Simulation summary

4H-SiC, complex formed by antisite Si on the C sublattice and interstitial O, 4H polytype, charge -1, spin 1/2, on the hexagonal site of C, about Cs symmetry, nucleus: C with 4 Si at 1.86 to 1.91 Å, 4.25 Å from the atom with the most spin / PBEsol on HSE06 geometries (remark: this charge is never the stable one) / isotropic ¹³C hyperfine coupling constant: 19.5 MHz / axial component b of the carbon-13 hyperfine tensor (A∥ = a + 2b): 1.75 MHz / local spin population from Voronoi analysis: 0.019 electrons
C (Fd-3m), Tc on C's site, charge +1, spin 1, about Td symmetry, nucleus: C with 4 C at 1.52 to 1.55 Å, 3.93 Å from the atom with the most spin, mean of 12 alike / DD-PBE0 on HSE06 geometries / isotropic ¹³C hyperfine coupling constant: 1.20 MHz / axial component b of the carbon-13 hyperfine tensor (A∥ = a + 2b): 0.47 MHz / local spin population from Voronoi analysis: 0.003 electrons